Computed values

| formula | method | remark | result |
|---|---|---|---|
| glassy 82.9SiO2-13.5CaO-3.6B2O3 (mol%) | r2SCAN | a learned potential made the glass | static relative permittivity 4.80 |
| glassy 75.3TiO2-12.4Ta2O5-12.4GeO2 (mol%) | r2SCAN | a learned potential made the glass | static relative permittivity 23.5 |
| glassy Ge38Sb19S43 | r2SCAN with HSE06's shift | a learned potential made the glass | index of refraction at 1550 nm 3.724 |
| amorphous Al51Si20Y15La14 oxide | r2SCAN | a learned potential made the glass | static relative permittivity 11.0 |
| glassy 39Al2O3-41.2SiO2-8.1Li2O-11.8SrO (mol%) | r2SCAN | a learned potential made the glass | static relative permittivity 7.03 |
| glassy 55La2O3-45HfO2 (mol%) | r2SCAN | a learned potential made the glass | static relative permittivity 23.7 |
| glassy Ge35As30Se35 | r2SCAN with HSE06's shift | a learned potential made the glass; this method failed a lab check: Tauc gap, between like materials | calculated optical band gap Eg from the Tauc plot 0.934 eV |
| glassy 81ZrO2-19SrO (mol%) | r2SCAN with HSE06's shift | a learned potential made the glass | calculated optical band gap Eg from the Tauc plot 5.21 eV; index of refraction at 633 nm 2.086 |
| glassy Si0.71B0.29O1.237N0.412 | r2SCAN with HSE06's shift | a learned potential made the glass | calculated optical band gap Eg from the Tauc plot 5.71 eV; index of refraction at 633 nm 1.570 |
| glassy Si0.73Sc0.27O1.012N0.569 | r2SCAN | a learned potential made the glass | energy of formation -2.368 eV per atom |
| glassy 65.5ZnO-21.2In2O3-13.3WO3 (mol%) | r2SCAN | a learned potential made the glass | static relative permittivity 15.3 |
| glassy Al0.64Zr0.29Si0.07O1.061N0.413 | r2SCAN with HSE06's shift | a learned potential made the glass | calculated optical band gap Eg from the Tauc plot 3.89 eV; index of refraction at 633 nm 2.004 |
| glassy 46Ga2O3-46.7ZnO-7.3SnO2 (mol%) | r2SCAN | a learned potential made the glass | static relative permittivity 11.9 |
| amorphous Si39Al30Mg19Ta12 oxynitride with 20% N | r2SCAN | a learned potential made the glass | energy of formation -2.573 eV per atom |
| glassy Al0.47Zr0.26Hf0.22Y0.05O0.764N0.651 | r2SCAN with HSE06's shift | a learned potential made the glass | calculated optical band gap Eg from the Tauc plot 3.63 eV; index of refraction at 633 nm 2.234 |
| amorphous Al39Sn32Zn29 oxide | r2SCAN with HSE06's shift | a learned potential made the glass | index of refraction at 633 nm 1.889 |
| glassy 82.4HfO2-14.1Al2O3-3.5La2O3 (mol%) | r2SCAN with HSE06's shift | a learned potential made the glass | calculated optical band gap Eg from the Tauc plot 5.69 eV; index of refraction at 633 nm 2.000 |
| glassy 66.7HfO2-33.3Lu2O3 (mol%) | r2SCAN+rVV10 | a learned potential made the glass | mass density (ρ) 9.195 g/cm^3; modulus of elasticity 132 GPa; average coordination number of the cations 6.16; mean bond length ⟨d⟩ 2.169 angstrom; formation energy E_f -3.74 eV per atom |
| glassy 28.6Al2O3-49.6SiO2-21.8Y2O3 (mol%) | r2SCAN | a learned potential made the glass | energy of formation -3.269 eV per atom |
| glassy 49.3In2O3-28.4ZnO-22.4SnO2 (mol%) | r2SCAN with HSE06's shift | a learned potential made the glass | index of refraction at 633 nm 2.125 |
| amorphous Fe65P18Zr12Co5 | r2SCAN | a learned potential made the glass | mass density (ρ) 7.077 g/cm^3; mean coordination 12.1; mean bond length ⟨d⟩ 2.638 angstrom; formation energy E_f -0.237 eV per atom |
| glassy 80Ta2O5-20Bi2O3 (mol%) | r2SCAN with HSE06's shift | a learned potential made the glass | calculated optical band gap Eg from the Tauc plot 4.27 eV; index of refraction at 633 nm 2.171 |
| amorphous Si42Sb5Te45S8 | r2SCAN with HSE06's shift | a learned potential made the glass; this method failed a lab check: Tauc gap, between like materials | calculated optical band gap Eg from the Tauc plot 1.21 eV |
| glassy 30.7In2O3-39.2ZnO-30.1ZrO2 (mol%) | r2SCAN | a learned potential made the glass | static relative permittivity 16.9 |